Relaxed structures from a DFT study of an ordered monolayer of the alkene C13H26O (Ge-H* + R-CH=CH2 → Ge-CH2CH2R*, R = 11-hydroxyundecyl) on Ge(100)-(2×1), with one H on each dimer atom; 3.13 molecules per nm², 1 per cell

They can include metastable forms, forms that only their symmetry keeps from distorting, and reference structures, such as a clean host or a free molecule. Many lattices were held, and may come from another functional. Learned potentials proposed many of the starting structures, and made any amorphous part.

A free molecule (13 C, 26 H and 1 O atoms), relaxed in rev-vdW-DF2:
40
pbc="F F F"
C -0.186 0.715 -7.933
C -0.251 -0.226 -6.988
C 0.553 -0.234 -5.724
C -0.322 -0.155 -4.464
C 0.489 -0.189 -3.169
C -0.374 -0.101 -1.91
C 0.437 -0.125 -0.615
C -0.425 -0.036 0.645
C 0.386 -0.057 1.941
C -0.476 0.035 3.199
C 0.338 0.017 4.493
C -0.529 0.111 5.749
C 0.291 0.091 7.025
O -0.613 0.183 8.14
H -0.809 0.677 -8.828
H 0.5 1.562 -7.844
H -0.956 -1.059 -7.114
H 1.152 -1.164 -5.675
H 1.27 0.607 -5.733
H -0.923 0.773 -4.502
H -1.046 -0.991 -4.468
H 1.091 -1.117 -3.137
H 1.216 0.645 -3.172
H -1.098 -0.938 -1.904
H -0.978 0.825 -1.946
H 1.161 0.712 -0.621
H 1.041 -1.052 -0.579
H -1.031 0.889 0.608
H -1.149 -0.874 0.652
H 1.11 0.779 1.932
H 0.99 -0.984 1.979
H -1.198 -0.803 3.21
H -1.081 0.961 3.161
H 0.943 -0.91 4.529
H 1.061 0.854 4.479
H -1.127 1.039 5.729
H -1.247 -0.727 5.778
H 0.882 -0.846 7.081
H 1.003 0.94 7.032
H -0.096 0.175 8.965

A free molecule (13 C, 26 H and 1 O atoms), relaxed in rev-vdW-DF2:
40
pbc="F F F"
C -0.184 0.706 -7.919
C -0.302 -0.223 -6.968
C 0.515 -0.28 -5.714
C -0.338 -0.142 -4.444
C 0.484 -0.225 -3.158
C -0.358 -0.076 -1.891
C 0.461 -0.147 -0.603
C -0.383 0.008 0.663
C 0.433 -0.06 1.954
C -0.416 0.096 3.215
C 0.396 0.031 4.509
C -0.462 0.19 5.765
C 0.355 0.119 7.049
O -0.433 0.315 8.233
H 0.558 1.505 -7.842
H -0.82 0.706 -8.806
H -1.063 -1.008 -7.081
H 1.055 -1.246 -5.669
H 1.284 0.513 -5.733
H -1.114 -0.931 -4.437
H -0.879 0.821 -4.478
H 1.024 -1.191 -3.128
H 1.263 0.559 -3.172
H -1.135 -0.864 -1.873
H -0.901 0.888 -1.925
H 1.002 -1.111 -0.566
H 1.24 0.639 -0.621
H -0.924 0.972 0.624
H -1.161 -0.778 0.681
H 1.211 0.727 1.937
H 0.975 -1.025 1.995
H -1.193 -0.692 3.232
H -0.958 1.06 3.173
H 0.939 -0.932 4.551
H 1.172 0.82 4.492
H -0.999 1.155 5.738
H -1.234 -0.602 5.784
H 1.106 0.924 7.07
H 0.902 -0.844 7.1
H -1.118 -0.378 8.264

A free molecule (13 C, 26 H and 1 O atoms), relaxed in rev-vdW-DF2:
40
pbc="F F F"
C -1.224 -0.02 -7.282
C 0.093 0.033 -7.066
C 0.781 0.051 -5.732
C -0.123 0.003 -4.504
C 0.664 0.025 -3.192
C -0.224 -0.016 -1.949
C 0.564 0.007 -0.64
C -0.322 -0.034 0.605
C 0.466 -0.01 1.915
C -0.423 -0.052 3.157
C 0.361 -0.031 4.47
C -0.537 -0.073 5.707
C 0.252 -0.045 7.01
O -0.578 -0.134 8.178
H -1.628 -0.029 -8.295
H -1.948 -0.055 -6.466
H 0.763 0.065 -7.933
H 1.494 -0.797 -5.695
H 1.42 0.955 -5.681
H -0.749 -0.908 -4.54
H -0.821 0.86 -4.525
H 1.363 -0.833 -3.17
H 1.295 0.932 -3.159
H -0.855 -0.925 -1.98
H -0.923 0.842 -1.97
H 1.195 0.917 -0.61
H 1.263 -0.851 -0.619
H -1.021 0.823 0.584
H -0.953 -0.942 0.574
H 1.095 0.901 1.947
H 1.166 -0.867 1.937
H -1.122 0.806 3.136
H -1.054 -0.961 3.124
H 1.057 -0.89 4.492
H 0.993 0.877 4.502
H -1.164 -0.981 5.691
H -1.231 0.79 5.686
H 0.923 -0.916 7.069
H 0.886 0.864 7.052
H -1.194 0.622 8.173

A slab (13 C, 14 Ge, 32 H and 1 O atoms), relaxed in rev-vdW-DF2 with the first 8 atoms held:
60
Lattice="5.6567 -5.6567 0 2.8284 2.8284 0 0 0 48" pbc="T T F"
H 4.811 -3.675 1
H 6.503 -1.982 1
H 1.98 -0.848 1.007
H 3.677 0.848 1.007
Ge 5.657 -2.828 1.937
Ge 2.828 0 1.937
Ge 4.243 -1.414 3.352
Ge 1.414 1.414 3.352
Ge 2.85 -2.848 4.8
Ge 8.464 -2.809 4.792
Ge 1.414 -1.407 6.167
Ge 7.074 -1.422 6.318
Ge 2.828 0.008 7.571
Ge 5.671 -2.848 7.812
Ge 4.161 -1.365 9.126
Ge 1.5 1.335 9.18
Ge 5.111 0.506 10.403
Ge 0.543 -0.531 10.491
H 5.585 -3.581 11.853
H 5.462 0.12 11.866
H 6.97 -1.671 12.271
C 0.316 0.016 12.407
C 5.195 -4.337 12.565
H 1.348 0.115 12.793
H 2.673 2.013 12.959
H 4.8 -1.735 13.301
H 3.389 -2.65 13.821
C 5.244 -3.741 13.978
C 4.444 -2.441 14.078
H 6.3 -3.557 14.26
H 4.858 -4.478 14.709
H 4.058 0.235 14.69
H 2.624 -0.685 15.157
C 4.487 -1.751 15.439
C 3.665 -0.459 15.461
H 5.536 -1.527 15.715
H 3.315 2.253 16.1
H 4.106 -2.441 16.217
H 1.836 1.36 16.47
C 3.656 0.241 16.819
C 2.867 1.55 16.83
H 4.698 0.443 17.133
H 5.408 -4.247 17.478
H 3.234 -0.444 17.58
H 6.71 -2.256 17.761
C 7.723 -2.103 18.181
C 2.807 2.216 18.207
H 1.004 -0.462 18.595
H 4.594 -2.233 18.775
H 2.31 1.534 18.922
H 5.875 -0.227 18.994
C 4.773 -4.249 19.546
C 4.041 -2.908 19.455
H 5.781 -4.101 19.977
H 7.07 -2.092 20.247
H 3.699 -0.287 20.342
O 3.11 -0.985 20.684
C 3.852 -2.212 20.799
H 4.83 -2.037 21.286
H 3.264 -2.847 21.483

A slab (13 C, 14 Ge, 32 H and 1 O atoms), relaxed in rev-vdW-DF2 with the first 8 atoms held:
60
Lattice="5.6567 -5.6567 0 2.8284 2.8284 0 0 0 48" pbc="T T F"
H 4.811 -3.675 1
H 6.503 -1.982 1
H 1.98 -0.848 1.007
H 3.677 0.848 1.007
Ge 5.657 -2.828 1.937
Ge 2.828 0 1.937
Ge 4.243 -1.414 3.352
Ge 1.414 1.414 3.352
Ge 5.634 -5.633 4.788
Ge 2.852 -2.852 4.803
Ge 1.408 -1.406 6.156
Ge 7.08 -1.424 6.327
Ge 2.816 0.015 7.557
Ge 5.666 -2.84 7.825
Ge 4.16 -1.323 9.11
Ge 1.501 1.322 9.186
Ge 2.348 -2.34 10.45
Ge 3.384 2.267 10.491
H 2.974 2.672 11.946
H 4.097 -3.263 12.001
C 3.036 -3.031 12.2
H 5.36 -1.166 12.376
H 3.383 -1.134 13.184
C 2.885 -2.098 13.399
H 4.645 0.98 13.55
H 4.803 -4.252 14.035
H 5.518 -2.64 14.02
C 4.849 -3.303 14.602
C 3.451 -2.682 14.708
H 5.58 -0.611 15.106
H 7.519 -3.648 15.26
H 3.476 -1.872 15.462
H 1.104 0.426 15.473
C 6.849 -4.224 15.929
C 5.473 -3.558 15.973
H 5.559 -2.592 16.51
H 4.786 -4.177 16.58
H 3.865 1.101 16.61
H 3.044 -0.426 16.95
C 3.179 0.606 17.326
C 1.83 1.319 17.316
H 7.61 -3.321 17.736
H 3.008 -2.596 17.936
H 1.134 0.793 17.997
H 4.966 -1.252 18.321
C 5.16 -0.224 18.684
C 3.841 0.549 18.706
H 4.013 1.575 19.084
H 5.024 -3.436 19.183
H 3.147 0.075 19.428
H 6.978 -2.101 19.527
C 4.361 -3.919 19.925
C 5.883 -0.3 20.03
H 3.261 -2.106 20.399
H 7.014 -4.256 20.706
H 5.219 -0.765 20.782
O 6.325 -4.825 21.101
C 5.113 -4.066 21.242
H 5.32 -3.073 21.685
H 7.333 -1.797 21.973
